Simulation summary

LuNi3B2 (Cmmm, no. 65), (112)-oriented surface, no spin by DFT (r2SCAN) => surface energy 2.15 J/m²